Simulation summary

crystal  system  theory  remark  result
the gas-phase reaction TeH(tBu) → TeH + tBu  -  a collision-limit estimate on PBE0-D3(BJ)  not checked against measurements; spin-orbit coupling is treated only roughly  log10 of the upper limit to the high-pressure-limit rate constant (s⁻¹) at 200 °C -2.3; log10 of the upper limit to the high-pressure-limit rate constant (s⁻¹) at 300 °C 1.2; log10 of the upper limit to the high-pressure-limit rate constant (s⁻¹) at 400 °C 3.7
gaseous RhF(OH)  name: fluoro(hydroxo)rhodium  binary-encounter-Bethe (BEB) theory on Hartree-Fock orbitals with an ωB97M-V threshold  not checked against measurements; Hartree-Fock's electronic state may differ from DFT's  σ_ion (total, electron impact, 100 eV) 7.24 Å²; σ_ion (total, electron impact, 200 eV) 6.43 Å²; σ_ion (total, electron impact, 500 eV) 4.15 Å²; σ_ion (total, electron impact, 1000 eV) 2.62 Å²
clean Si(001)-2x1, Ge top layer  reaction As (second layer) + Ge (top layer) → As (top layer) + Ge (second layer) (direct exchange between the top two layers; the two bonded atoms swap places directly, with no adatom or vacancy to help), 2.36 nm² cell  rev-vdW-DF2//r²SCAN+rVV10  not checked against measurements  reaction energy (negative = exothermic) -0.39 eV
Ruddlesden-Popper Sr2TiO4  (001) film at +1% biaxial strain, space group I4/mmm, the ideal Ruddlesden-Popper cell's axes a ≤ b, single domain at 0 K and fixed strain  LDA  the same calculation in r2SCAN+rVV10 missed its lab check  through-thickness large-signal dielectric constant κ for a ±1 MV/cm field swing 17.6; out-of-plane polarization change ΔP⊥ under an applied field of 1 MV/cm 1.47 μC/cm2; out-of-plane Wst at 1 MV/cm 0.72 J/cm³
reaction CH3NHCH(a) → CH3NHC(a) + H(a) on RhSi(011) in the MnP structure with Si termination (axes b < a < c)  -  optB88-vdW//rev-vdW-DF2  the same calculation in rev-vdW-DF2 missed its lab check  activation energy (Ea) relative to the adsorbed reactant state 1.50 eV
amorphous InGaZnO4  O atom (neighbours Ga at 1.82 Å (which has 4 O), Zn at 1.95 Å (4 O), Zn at 1.97 Å (4 O); 5.86 Å from the defect) at an O vacancy (charge +1; the missing O was bonded to 2 Ga and 1 Zn; nearest metals Ga at 1.1 Å, Zn at 2.1 Å, Ga at 2.8 Å, Ga at 3.0 Å and Ga at 3.2 Å)  r²SCAN  a learned potential made the glass; this form is never the stable one in HSE06  local s spin magnetization inside the PAW sphere 0.006 electrons; np↑ − np↓ within the atomic PAW sphere 0.044 electrons
dissociative electron capture by gaseous GeF(NH2) to give Ge(NH2)⁻ and atomic fluorine  -  ωB97M-V//ωB97X-D3(BJ)  not checked against measurements  thermochemical threshold at 0 K 5.36 eV
the gas-phase dissociative ionization e⁻ + W(CO)2(N2) → W(CO)(N2)⁺ + CO + 2 e⁻  -  r²SCAN-D4//ωB97X-D3(BJ)  not checked against measurements  thermochemical threshold at 0 K 10.00 eV